DFT results

Compound & Symmetry & Theory & D$_{calc}$ [g/cm^3] & Energy above the convex hull of competing phases [meV per atom] & E$_{coh}$ [eV per atom] & Density of states at the Fermi energy [per eV per atom] \\
\hline
LiMgPdGa & F$\bar{4}$3m, #216 & r²SCAN+rVV10 & 5.67 & 157 & 3.12 & 0.30 \\
Ta4GeB & P4/nbm & r2SCAN meta-GGA & 14.73 & 114 & 7.42 & 0.46 \\